HISS run on Zr2RuZn (space group P4/mmm), (1 1 0)-oriented surface, t_film = 9.2 Å (remark: doubtful: it includes the strain energy of another functional's geometry) finished: surface energy γ = 2.01 J/m^2
PET-OMat-S (machine-learned potential) run on MgLa3Al2 (space group P-3m1), (11-20)-oriented surface, t_film = 8.0 Å finished: surface energy γ = 0.78 J/m^2